First-principles data

At the HSE06 level, Pr2Zr2O5S2 (#139) (+3% biaxial strain in the (001) plane) shows a calculated band gap of 3.30 eV. According to HSE06, Zn6TiO8 (#225) has a calculated band gap of 3.19 eV. According to PBEsol, Cr8Ir (#139) (+1.5% uniaxial strain along [001]) has a calculated band gap of 0.00 eV. According to LDA, CsKGe2Sb2 (#156) (on the lattice of CsKGe2As2) has a calculated band gap of 0.26 eV. At the HISS level, CdCrF6 (R-3) shows a calculated band gap of 4.62 eV. According to HSE06, Cs2SrSnGeS4 (#8) has a calculated band gap of 1.56 eV. At the PBEsol level, CoPtCu5 (#8) shows a calculated band gap of 0.00 eV. According to OFR2, ZrVSe4 (#10) has a calculated band gap of 0.00 eV.